compound; symmetry; method; result
K2Sn2S5; C2/c, #15; r2SCAN+rVV10; "closest Sn–S contact distance 2.42 angstrom; closest K–S contact distance 3.09 angstrom"
monoclinic NiP2; C2/c; r2SCAN; closest Ni–P contact distance 2.19 angstrom
Dy2FeC4; Ibam, #72; r2SCAN; "first-neighbor distance r(C–C) 1.37 angstrom; closest Fe–C contact distance 1.91 angstrom; closest Dy–C contact distance 2.39 angstrom"
Ba2V2O5; P4/mmm, #123; r2SCAN+U; "closest V–O contact distance 1.94 angstrom; closest Ba–O contact distance 2.75 angstrom"